Simulation summary

We ran r2SCAN+rVV10 on Mg and Zr co-doped wurtzite GaN (16.7% and 16.7% of cation sites, respectively) (unstressed, disorder represented by a single Ga32Mg8Zr8N48 quasirandom cell) and found that its density is 5.435 g/cm³, its effective polar phonon frequency (perpendicular to c) is 528 cm-1 and its effective polar phonon frequency (along c) is 450 cm-1.
We ran optB86b-vdW on r2SCAN geometries on Ti replacing Co in cubic CoSi2 (space group Fm-3m, cubic) (Δμ_i ≤ 0 and vacancy E_f ≥ 0 as the only bounds on the rich limits, no limits from other compounds) (remark: not checked against measurements) and found that its solution energy (Co-rich, Ti from bulk Ti) is 2.18 eV and its solution energy (Si-rich, Ti from bulk Ti) is 0.84 eV.
When the gas-phase dissociative ionization e⁻ + GeMe3(OMe) → GeMe3⁺ + OCH3 + 2 e⁻ is calculated with PBE0-D3(BJ)//ωB97X-D3(BJ) (remark: not checked against measurements), the thermochemical threshold energy at 0 K is 10.06 eV.
When (111) cleavage through a layer of substitutional Ir on Cu sites in cubic Cu (space group Fm-3m, cubic) (Γ_Ir = 4.52 nm⁻² (1 per 4 primitive 2D cells), cell charge q = 0, cleaved between atomic planes spaced by 2.06 Å) is calculated with r2SCAN meta-GGA, the rigid separation energy (at a rigid opening of 0.25 Å) is 0.326 J/m², the rigid separation energy (at a rigid opening of 0.45 Å) is 0.800 J/m², the rigid separation energy (at a rigid opening of 0.65 Å) is 1.287 J/m², the rigid separation energy (at a rigid opening of 0.9 Å) is 1.820 J/m², the rigid separation energy (at a rigid opening of 1.4 Å) is 2.555 J/m² and the rigid separation energy (at a rigid opening of 2.2 Å) is 3.101 J/m².